DFT results

[PBE+D3(BJ)] Re3VS5Se3 (P3m1): formation energy = -0.45 eV per atom
[GGA-PBEsol] YCuOTe (P3m1): formation energy = -1.57 eV per atom
[PET-MAD-S 1.6 (machine-learned potential)] CuAg2TeS3I (Cm): formation energy = -0.19 eV per atom
[GGA-PBE] Hf3Nb2Al3 (P6_3/mcm) (remark: doubtful: it includes the strain energy of another functional's geometry): formation energy = -0.34 eV per atom
[rVV10] Pb2BiTaO6 (Pmm2): formation energy = -1.86 eV per atom
[SCAN] Sb2S3 (C2/m) (remark: doubtful: it includes the strain energy of another functional's geometry): formation energy = -0.23 eV per atom; vs experimental value: Sb2S3 (orange): formation enthalpy = -147.3 kJ/mol
[SCAN] K2PbF4 (I4/mmm) (remark: doubtful: it includes the strain energy of another functional's geometry): formation energy = -2.69 eV per atom
[GGA-PBEsol] YSc4AlN6 (Cm): formation energy = -1.81 eV per atom